{"compound": "Ti4TaAl3", "space_group": "I4/mcm, #140", "system": "(310) slab", "method": "r2SCAN", "surface energy γ [J/m2]": 2.14}
{"compound": "YAlN2", "space_group": "Pna2_1, #33", "system": "(010) slab", "method": "r2SCAN", "surface energy γ [J/m2]": 1.56}
{"compound": "Sr3Mg2In9", "space_group": "Immm", "system": "(013) surface", "method": "r2SCAN", "surface energy γ [J/m2]": 0.62}
{"compound": "Si24Se47S", "space_group": "P1, #1", "system": "(-211) slab", "method": "r2SCAN+rVV10", "surface energy γ [J/m2]": 0.14}
{"compound": "CaHf3N4", "space_group": "P6_3/mmc, #194", "system": "(10-11) slab", "method": "r2SCAN", "surface energy γ [J/m2]": 2.02}
{"compound": "Li3PS4", "space_group": "Pmn2_1, #31", "system": "(230) slab", "method": "r2SCAN", "surface energy γ [J/m2]": 0.28}
{"compound": "SiCCl3F3", "space_group": "C2/m, #12", "system": "(001) slab", "method": "r2SCAN", "surface energy γ [J/m2]": 0.02}
{"compound": "Zr2CoNi", "space_group": "Amm2, #38", "system": "(111) slab", "method": "r2SCAN", "surface energy γ [J/m2]": 1.86}
{"compound": "liberite (Li2BeSiO4)", "system": "(010) slab", "method": "r2SCAN", "surface energy γ [J/m2]": 0.85}
{"compound": "Zr4SiAs", "space_group": "Pmc2_1, #26", "system": "(001) slab", "method": "r2SCAN", "surface energy γ [J/m2]": 1.71}
{"compound": "La2Ni3Ir", "space_group": "R-3m, #166", "system": "(11-20) slab, non-spin-polarized", "method": "r2SCAN", "remark": "perhaps lowered by a distortion", "surface energy γ [J/m2]": 1.23}
{"compound": "Cu8Ga7SbO16", "space_group": "P1", "system": "(111) surface", "method": "r2SCAN", "remark": "may be polar", "surface energy γ [J/m2]": 0.75}
{"compound": "Ca2AuZn5", "space_group": "Cmcm, #63", "system": "(132) slab", "method": "r2SCAN", "surface energy γ [J/m2]": 0.85}
{"compound": "LaPdSn", "space_group": "Pnma, #62", "system": "(201) slab", "method": "r2SCAN+rVV10", "surface energy γ [J/m2]": 1.20}
{"compound": "HoAsSe", "space_group": "Pnma, #62", "system": "(100) slab", "method": "r2SCAN+rVV10", "surface energy γ [J/m2]": 0.57}
{"compound": "C54 TiGe2", "space_group": "Fddd, #70", "system": "(001) slab", "method": "r2SCAN", "surface energy γ [J/m2]": 1.65}
{"compound": "LaGeSb", "space_group": "Cmcm, #63", "system": "(111) slab", "method": "r2SCAN", "surface energy γ [J/m2]": 0.77}
{"compound": "Fe5Pt3", "space_group": "P4/mmm", "system": "(104) surface", "method": "r2SCAN", "surface energy γ [J/m2]": 1.92}
{"compound": "Zn6VO4(PO4)3", "space_group": "P1, #1", "system": "(1-11) slab", "method": "r2SCAN", "surface energy γ [J/m2]": 0.64}
{"compound": "Bi3GaO6", "space_group": "Cmc2_1, #36", "system": "(110) slab", "method": "r2SCAN", "surface energy γ [J/m2]": 0.37}
{"compound": "Ta3MnFe8", "space_group": "R3m, #160", "system": "(10-17) slab", "method": "r2SCAN", "surface energy γ [J/m2]": 2.84}
{"compound": "Chevrel-type CdMo6Se8", "system": "(21-31) slab", "method": "r2SCAN", "remark": "perhaps lowered by a distortion", "surface energy γ [J/m2]": 0.40}
{"compound": "Ti2SnO6", "space_group": "P-31m, #162", "system": "(10-11) slab", "method": "r2SCAN+rVV10", "surface energy γ [J/m2]": 1.18}
{"compound": "Ag2ZnSnTe3S", "space_group": "Cm, #8", "system": "(110) slab", "method": "r2SCAN+rVV10", "remark": "perhaps lowered by a distortion", "surface energy γ [J/m2]": 0.43}
{"compound": "Ba3Ge2Se7", "space_group": "P2_1/c, #14", "system": "(100) slab", "method": "r2SCAN+rVV10", "surface energy γ [J/m2]": 0.43}
{"compound": "MgGeO3 ilmenite", "system": "(10-17) slab", "method": "r2SCAN", "surface energy γ [J/m2]": 1.31}
{"compound": "cubic SrVO3", "system": "(110) slab", "method": "r2SCAN", "surface energy γ [J/m2]": 1.31}
{"compound": "SrPdSi", "space_group": "P213", "system": "(211) surface", "method": "r2SCAN", "surface energy γ [J/m2]": 1.13}
{"compound": "Nb3Al2N", "space_group": "P4_132, #213", "system": "(520) slab", "method": "r2SCAN", "surface energy γ [J/m2]": 2.42}
{"compound": "Ti4V3Mn5", "space_group": "Amm2, #38", "system": "(011) slab", "method": "r2SCAN", "surface energy γ [J/m2]": 2.25}
{"compound": "Ga2Te3", "space_group": "Imm2, #44", "system": "(110) slab", "method": "r2SCAN", "surface energy γ [J/m2]": 0.28}
{"compound": "perovskite-type LuRh3B", "system": "(110) slab", "method": "r2SCAN", "surface energy γ [J/m2]": 2.30}